Computed values

When Nb2MoO6(SeO4)2 [C2] is calculated with HSE06+D3, the calculated band gap is 4.0 eV.

We ran r2SCAN on SnS with 10% SnSe, doped with 10^18.55 cm⁻³ N, grown at 400 °C with anion share 1 and 10^−1.5 bar of hydrogen, annealed at 400 °C (remark: hydrogen from H2 or its compound with the anion, whichever gives it the lower chemical potential; in holes, at the solubility limit) and found that its log10 of the doping limit in cm⁻³ is 19.78.